First-principles data

crystal; space group; case; functional; remark; result
CsAgSnCl6; P312; -; r2SCAN; without LO-TO splitting; highest Γ-point phonon frequency 296 cm⁻¹
Y3ZrAs4; Cmmm; substitutional zinc impurity at the arsenic site (ZnAs) (next to 4 Y and 2 Zr), 1 in 16; PBEsol; -; ΔE_sub 2.75 eV